Simulation summary

We ran vdW-DF-C09 on Mo1 Nb1 Zr1 (space group Imma) and found that its electronic density of states near the Fermi level (within about 0.2 eV) is 1.047 states/eV per atom. When In1 Nb5 (space group P4/mmm) (+3.6% (001) biaxial strain) is calculated with DFT (r2SCAN), the electronic density of states near the Fermi level (within about 0.2 eV) is 0.748 states/eV per atom, the E(ε) − E(0) is 37.03 meV per atom and the half-trace of the in-plane stress tensor (compression negative) is 8.456 GPa. We ran DFT (r2SCAN) on Ag1 Cu1 Zr4 (space group P4/mmm) and found that its electronic density of states near the Fermi level (within about 0.2 eV) is 0.590 states/eV per atom. We ran DFT-LDA on Ni2 Pd1 Sn1 (space group Cmcm) (in the unit cell of Ni2AuSn) and found that its electronic density of states near the Fermi level (within about 0.2 eV) is 0.672 states/eV per atom. We ran AM05 on Al1 Cu2 Mn1 (space group Fm-3m) (in the unit cell of MnNi2Al) and found that its electronic density of states near the Fermi level (within about 0.2 eV) is 0.348 states/eV per atom, its average vF is 7.097 10⁵ m/s, its near-EF spin polarization is -2.80 % and its largest atomic spin magnetic moment is 3.152 μ_B. When unstrained Al1 Cu2 Mn1 (Heusler, Fm-3m) is measured, the ordered moment is 4 μB (for Mn). When C1 Si7 Sn2 (space group R3m) (+1.5% (0001) biaxial strain) is calculated with hybrid DFT (HSE06), the electronic density of states near the Fermi level (within about 0.2 eV) is 0.035 states/eV per atom, the E(ε) − E(0) is 5.818 meV per atom and the half-trace of the in-plane stress tensor (compression negative) is 2.980 GPa. We ran HISS+SOC on S4 Sb1 Sc4 (space group I4/m) and found that its electronic density of states near the Fermi level (within about 0.2 eV) is 0.243 states/eV per atom. When Ru1 Ta3 (space group P4/mmm) is calculated with DFT (r2SCAN), the electronic density of states near the Fermi level (within about 0.2 eV) is 0.374 states/eV per atom, the average vF is 6.191 10⁵ m/s, the directionally averaged bare plasma frequency is 5.425 eV, the Drude plasma frequency for light polarized in the basal plane is 5.886 eV, the c-axis Drude plasma frequency is 4.358 eV and the directionally averaged resistivity–mean free path product is 13.00 10⁻¹⁶ Ω m². We ran r2SCAN+rVV10 on manganese ditelluride (space group P-3m1) and found that its electronic density of states near the Fermi level (within about 0.2 eV) is 0.396 states/eV per atom, its average vF is 6.261 10⁵ m/s, its near-EF spin polarization is 66.76 % and its largest atomic spin magnetic moment is 3.757 μ_B. Experiment gives MnTe2 (pyrite, Pa-3) an ordered moment of 5 μB (for Mn). When Al3 Y2 Zn1 (space group P3m1) is calculated with DFT (r2SCAN), the electronic density of states near the Fermi level (within about 0.2 eV) is 0.413 states/eV per atom, the directionally averaged bare plasma frequency is 3.526 eV, the Drude plasma frequency for light polarized in the basal plane is 3.869 eV, the c-axis Drude plasma frequency is 2.712 eV, the directionally averaged resistivity–mean free path product is 20.56 10⁻¹⁶ Ω m² and the (ρλ)_ab is 17.84 10⁻¹⁶ Ω m². We ran HSEsol+SOC on Sc2CuAg (space group P4/mmm) (remark: doubtful) and found that its electronic density of states near the Fermi level (within about 0.2 eV) is 0.537 states/eV per atom and its average vF is 5.723 10⁵ m/s. We ran DFT-LDA on MnAu5 (space group P-62m) (at 3 GPa) and found that its electronic density of states near the Fermi level (within about 0.2 eV) is 0.452 states/eV per atom, its near-EF spin polarization is -31.77 % and its largest atomic spin magnetic moment is 3.802 μ_B. We ran vdW-DF on Au2 Mg1 Ti1 (space group P6_3/mmc) and found that its electronic density of states near the Fermi level (within about 0.2 eV) is 0.592 states/eV per atom. When Al2SbAs (space group P4/mmm) (+2.4% uniaxial strain along [110], other dimensions held) is calculated with TM, the electronic density of states near the Fermi level (within about 0.2 eV) is 0.508 states/eV per atom, the average vF is 6.119 10⁵ m/s and the uniaxial stress (+ tensile, − compressive) is 3.506 GPa. We ran r2SCAN+SOC on Co1 P4 Ru3 Y2 (space group C222) (-1% (001) biaxial strain) and found that its electronic density of states near the Fermi level (within about 0.2 eV) is 0.455 states/eV per atom. When Ir1 Lu2 Ni3 (space group R-3m) (in the unit cell of Sc2IrNi3) is calculated with LAK, the electronic density of states near the Fermi level (within about 0.2 eV) is 0.806 states/eV per atom. We ran HSE06+D3(BJ) on 1T-niobium diselenide ([11-20]–[0001] shear strain: +1.8%) and found that its electronic density of states near the Fermi level (within about 0.2 eV) is 0.417 states/eV per atom, its average vF is 6.470 10⁵ m/s, its E(ε) − E(0) is 0.679 meV per atom and its shear stress σs is 0.590 GPa. We ran r2SCAN+SOC on CaPdAl (space group P4/nmm) and found that its electronic density of states near the Fermi level (within about 0.2 eV) is 0.528 states/eV per atom. When Mn1 Pt4 (space group I4/m) is calculated with r2SCAN+SOC (remark: not the ground state), the electronic density of states near the Fermi level (within about 0.2 eV) is 0.906 states/eV per atom, the largest atomic spin magnetic moment is 4.074 μ_B and the magnitude of the largest atomic orbital magnetic moment is 0.028 μ_B. We ran HSEsol on Al1 Lu2 Si2 (space group Immm) (in the unit cell of Hf2AlSi2) and found that its electronic density of states near the Fermi level (within about 0.2 eV) is 0.357 states/eV per atom. We ran SCAN+rVV10 on As1 La2 O2 (space group I4/mmm) and found that its electronic density of states near the Fermi level (within about 0.2 eV) is 0.201 states/eV per atom. We ran BEEF-vdW on In1 Pt1 Ti1 Zn1 (space group F-43m) (in the unit cell of TiNiZnIn) (remark: doubtful: the average over energy may be far from the value at the Fermi level itself, and can even change the other way) and found that its electronic density of states near the Fermi level (within about 0.2 eV) is 0.572 states/eV per atom. We ran DFT (r2SCAN) on Pd1 Pt3 (space group I4/mmm) (-1.5% (001) biaxial strain) and found that its electronic density of states near the Fermi level (within about 0.2 eV) is 1.739 states/eV per atom, its average vF is 3.312 10⁵ m/s, its E(ε) − E(0) is 4.524 meV per atom and its half-trace of the in-plane stress tensor (compression negative) is -3.454 GPa. When Ga1 Mg2 Si1 (space group Amm2) is calculated with DFT-LDA, the electronic density of states near the Fermi level (within about 0.2 eV) is 0.221 states/eV per atom and the average vF is 8.329 10⁵ m/s. We ran DFT (PBEsol) on Au1 In1 Ni1 Sn1 (space group P3m1) (+1.5% equibiaxial strain in (11-20), other strain components zero) and found that its electronic density of states near the Fermi level (within about 0.2 eV) is 0.532 states/eV per atom, its average vF is 7.280 10⁵ m/s, its directionally averaged bare plasma frequency is 6.796 eV, its directionally averaged resistivity–mean free path product is 9.171 10⁻¹⁶ Ω m² and its half-trace of the in-plane stress tensor (compression negative) is 3.416 GPa. When La3 Sb2 Se1 (space group P-3m1) is calculated with DFT (PBEsol), the electronic density of states near the Fermi level (within about 0.2 eV) is 0.368 states/eV per atom, the polycrystalline shear modulus in the Voigt-Reuss-Hill approximation is 33.85 GPa, the VRH-averaged elastic modulus E is 86.08 GPa, the elastic modulus C11 is 106.3 GPa, the elastic modulus C12 is 33.54 GPa and the elastic modulus C13 is 49.71 GPa. We ran rev-vdW-DF2 on Mo1 Si1 (space group Pm-3m) and found that its electronic density of states near the Fermi level (within about 0.2 eV) is 1.157 states/eV per atom and its average vF is 4.538 10⁵ m/s. When Al1 Ni1 Pt1 Ti1 (space group F-43m) (at a pressure of 8 GPa) is calculated with vdW-DF-cx, the electronic density of states near the Fermi level (within about 0.2 eV) is 0.820 states/eV per atom and the average vF is 3.016 10⁵ m/s. When ZrTiPd2Cu2In2 (space group P-4m2) is calculated with hybrid DFT (HSE06), the electronic density of states near the Fermi level (within about 0.2 eV) is 0.322 states/eV per atom. When Mo2 Nb1 Si6 (space group C222) (+1% (001) biaxial strain) is calculated with hybrid DFT (HSE06), the electronic density of states near the Fermi level (within about 0.2 eV) is 0.220 states/eV per atom, the E(ε) − E(0) is 3.676 meV per atom and the half-trace of the in-plane stress tensor (compression negative) is 4.284 GPa. We ran revTPSS on CaLaPdZn (space group F-43m) and found that its electronic density of states near the Fermi level (within about 0.2 eV) is 0.691 states/eV per atom and its average vF is 4.670 10⁵ m/s. We ran r2SCAN+SOC on C1 Ti1 V2 (space group Cmcm) and found that its electronic density of states near the Fermi level (within about 0.2 eV) is 0.655 states/eV per atom.